| crystal | symmetry | case | theory | ionization energy [eV] |
|---|---|---|---|---|
| LaNiBi(110) surface | F-43m | 11.7 Å thick film | HSE06 | 3.51 |